1. low-density amorphous InGaZnO<sub>4</sub> (5.24 g/cm³), O atom (bonded to 1 Ga and 2 Zn; 2.98 Å from the defect) at an O vacancy holding one H (charge -1; as H on metal; the missing O was bonded to 2 In and 2 Zn; nearest metals In at 1.5 Å, In at 2.1 Å, Zn at 2.5 Å, Zn at 2.6 Å and Ga at 3.9 Å): HSE06 on r2SCAN geometries (remark: such values missed their lab check; a learned potential made the glass; metals trap two of the electrons, and in HSE06 such forms are almost never as stable as charge +1) C_Q(¹⁷O) 3.19 MHz